r2SCAN+rVV10//rev-vdW-DF2 predicts that the reaction Ti(N(CH3)2)2Cl2* + AlI2* → Ti(N(CH3)2)2Cl* + AlClI2* on Al-terminated Al3Ti(110) (remark: this method puts whole depositions too far uphill) has a surface reaction energy ΔE, each adsorbate in its own cell of 0.04 eV.
rev-vdW-DF2 on r2SCAN+rVV10 geometries gives one CO molecule in Si<sub>27</sub>C<sub>18</sub>O<sub>45</sub>H<sub>54</sub> model of organosilicate glass (SiCOH) with a methyl-to-silicon ratio of 2:3 (remark: not checked against measurements; the glass is a bond-switching model) an insertion energy at the most favorable site (from the gas phase, negative when bound, median across 5 cells) of -0.22 eV.
r2SCAN on r2SCAN+rVV10 geometries predicts that a surface O atom (bonded to H and Si, and to V of the adsorbate; donating an H bond to O; 0.3 Å below the adsorbate-free surface's top heavy atom) beside intact adsorbed VOCl3 on (101) surface of α-cristobalite SiO<sub>2</sub> with a single-silanol density of 4.9 nm⁻² (θ = 0.61 nm⁻²) has a Bader effective charge of oxygen in the ground state of -1.48 e and a Bader charge of O with the core hole (hole charge included) of -0.93 e.
r2SCAN+rVV10//rev-vdW-DF2 gives Rh(C<sub>2</sub>H<sub>4</sub>)<sub>2</sub>(ads) on Rh(211) (remark: the same calculation in rev-vdW-DF2 missed its lab check; a pose with a barely broken bond is lower; some starts fell apart, so it may be short-lived; the slab's lower magnetic state isn't used) a formation energy with Rh(s), CH<sub>4</sub>(g) and H<sub>2</sub>(g) as reference states of 2.38 eV.